Calculations on the initial uptake of MoCl5 after the inhibitor (dimethylamino)trimethylsilane (100 Pa; a layer with a one-molecule gap in each cell wherever it stays) on Ru(0001), with a full layer of H in fcc hollows versus amorphous SiO2 with 4.1 OH per nm² (at 10 Pa precursor) with transition-state theory on optB88-vdW//r2SCAN+rVV10 (no better than guessing on published processes) (remark: r2SCAN+rVV10 missed its lab check on sticking probabilities; first steps on ideal surfaces, not a film's selectivity; one patch of a glass that a learned potential made; the limits are for a further step that takes 1 s or no time; the slab has a lower form; this approach missed its lab check on selectivity) yield a lower limit of log10 of the uptake rate on H-covered Ru over that on SiO2 (250 °C) of -4.4 and a upper limit of log10 of the uptake rate on H-covered Ru over that on SiO2 (250 °C) of 3.0.